Simulation summary

Task: estimate the r2SCAN+rVV10 result for a Pca2_1 Hf₀.₅Zr₀.₅O₂ (111) slab in vacuum (3 cation layers) (polar axis c, Hf and Zr in alternate planes, in-plane lattice relaxed, with areas as cut, bare) (remark: not checked against measurements; the k-mesh can miss a band edge).
Answer: electron affinity from the bulk CBM at the positive polar surface 2.13 eV and electron affinity (EA) based on the bulk conduction band edge, on the face with negative polarisation charge 3.33 eV

Task: estimate the HSE06-D3(BJ)//r2SCAN+rVV10 result for the reaction [C4H10O3P]H* + HfCl4 → [C4H10O3P]HfCl3* + HCl at a full inhibitor layer of butylphosphonic acid (bound by BuPO3H2 + OH* → PC4H10O3* + H2O; 4.5 per nm²), less one molecule per cell, on hydroxylated m-ZrO₂(-111) surface (4.5 bridging OH/nm²) (1.33 nm² surface unit cell) (remark: not checked against measurements; a chelated product may be lower; the reference layer relaxed to a lower form).
Answer: reaction energy including product desorption, relative to the separated reactants -1.11 eV

Task: estimate the LDA on r2SCAN+rVV10 geometries result for a vacancy of O at the head-to-tail 90° domain wall on (101) in tetragonal PbTiO3 (charge +2, defect at (0, 0.5, 0.5) of the non-polar parent's cell, one defect per 89 Å² of wall) (remark: not checked against measurements; the periodic cell distorts the wall's potential step; uncorrected for its images' field, which can attract the wall).
Answer: E_bind (defect–wall, positive when attractive) 0.055 eV and absolute difference in defect energy between the two domains 0.387 eV

Task: estimate the B2GP-PLYP-D3(BJ)//ωB97X-D3(BJ) result for the gas-phase ion-pair formation e⁻ + Ru(PhEt)(chd) → Ru(chd)⁻ + PhEt⁺ + e⁻ (PhEt: ethylbenzene, chd: 1,3-cyclohexadiene) (remark: not checked against measurements).
Answer: thermodynamic threshold energy at 0 K 11.92 eV

Q: What does r2SCAN-D4//ωB97X-D3(BJ) give for the gas-phase ion-pair formation e⁻ + SnCl4(thf) → SnCl3(thf)⁺ + Cl⁻ + e⁻ (thf: tetrahydrofuran) (remark: not checked against measurements)?
A: The thermodynamic threshold energy at 0 K is 6.64 eV.

Q: What does PBE0-D3(BJ)//ωB97X-D3(BJ) give for the reactant complex of the gas-phase ligand exchange Cu(Me-amd) + SiH2Cl2 → CuCl + SiH2ClN(C(CH3)(NCH3))(CH3) (singlet; Me-amd: N,N'-dimethylacetamidinate) (remark: not checked against measurements)?
A: The enthalpy change from the free reactants at 298 K is -96.9 kJ/mol.

Task: estimate the HSE06 (partly with r2SCAN force constants) + T-matrix and Boltzmann transport result for Cd on Ge's site in diamond-cubic Ge (space group Fd-3m) (charge -2, no free-carrier scattering, 1e20 defects/cm³) (remark: the same calculation in r2SCAN missed its lab check on dopants that give free carriers).
Answer: κ_lat at 300 K with the defects modeled as pure mass disorder 60.0 W/mK and κL (300 K, defect IFC perturbation only) 42.9 W/mK

Q: What does PBEsol give for rutile TiO₂ (I212121 phase under (110) epitaxial strain of 0%, referred to ideal rutile axes a ≤ b) (remark: the same calculation in r2SCAN+rVV10 missed its lab check; its symmetry isn't settled; r2SCAN+rVV10 missed a lab check of how strain shifts anatase's soft mode; undoped rutile TiO2 comes out much too soft)?
A: The wavenumber of the soft transverse optical phonon polarised along a is 104 1/cm, the soft-mode frequency along the b axis is 104 1/cm, the soft-mode wavenumber along c is 73 1/cm, the soft-mode fraction of the ionic dielectric constant along a is 0.49, the fractional soft-mode contribution to ε_ion along b is 0.49 and the Δε_soft/ε_ion along c is 0.97.

Q: What does r2SCAN + defect scattering theory give for the Cl interstitial (Clᵢ) in tetragonal MoSi₂ (space group I4/mmm) (remark: not checked against measurements; only the initial slope, as a whole at.% may add far less; may not be converged with the cell's size)?
A: The direction-averaged residual resistivity per atomic percent in the dilute limit is 71.0 μΩ cm per at.%, the dρ_0,a/dc (c → 0) is 66.6 μΩ cm per at.% and the Δρ0,c per at.% in the dilute limit is 79.8 μΩ cm per at.%.

Q: What does HSE06 give for interstitial oxygen in low-density amorphous InGaZnO₄ (4.75 g/cm³) (site forming a peroxide in charge state 0, one O bonded to Ga (1.91 Å) and Zn (2.03 Å), the other to Ga (1.89 Å) and Zn (2.20 Å)) (remark: a learned potential made the glass; not checked against measurements, and a related check on crystals missed; one site in one model)?
A: The ε(0/-2) − Ev is 1.72 eV.

Task: estimate the r2SCAN + Boltzmann transport result for D022 TaPd₃ (space group I4/mmm) (remark: this method missed its lab check).
Answer: phonon-limited electrical resistivity along a at 373 K 11.4 micro-ohm cm, c-axis phonon-limited resistivity at 373 K 15.8 micro-ohm cm and directionally averaged electron-phonon resistivity at 373 K 12.6 micro-ohm cm

Q: What does RPBE on rescaled r2SCAN geometries give for a free-standing (111) nanofilm (thickness 1.12 nm) of cubic RuAl (space group Pm-3m) (atomic layers: 13, termination: Al on both faces)?
A: The DOS at EF is 1.13 states/(eV atom).